Simulation summary

Formula	Case	Theory	Remark	Energy of the initial state with respect to the neutral dangling bond plus free H2O [eV]
Ge3≡Ge• dangling bond near the GeO2/Ge(001) interface	1.5 Å into the Ge from interface 2, total charge 0, reaction: Ge• + H2O → Ge-OH + H	RPBE	one path at one site in one model; not checked against measurements	0.42
a Ge dangling bond (backed by three Si) near the interface of SiO2 on relaxed Si0.75Ge0.25(001)	0.5 Å into the Si0.75Ge0.25 from interface 2, total charge 0, reaction: Ge• + H2O → Ge-OH + H	r2SCAN	one path at one site in one model; the released atom ends up bonded, not free; the reactants have a lower arrangement; not checked against measurements	-0.05
a C dangling bond (backed by three Si, a C adatom over a second-layer C) near the interface of SiO2 on the polar faces of 4H-SiC	0.5 Å into the amorphous SiO2 from interface 1, the Si face, (0001), of 4H-SiC against SiO2, total charge 0, reaction: among the atoms of C• + H2O, a step that breaks Si-C and O-H and forms C-H	HSE06	one path at one site in one model; the start is hardly a minimum; not checked against measurements	0.15